[DFT-HSE06] interstitial H defect near the a-SiO2/β-Ga2O3 interface with (-201) orientation, depth of 5.9 Å in amorphous SiO2 from interface 2, 1 O neighbor(s) in charge state +1, 1 Si neighbor(s) in charge state -1 (remark: one site in one model; this method missed its lab check): 1H isotropic hyperfine interaction at the main spin-bearing atom, charge state 0 = 1457.8 MHz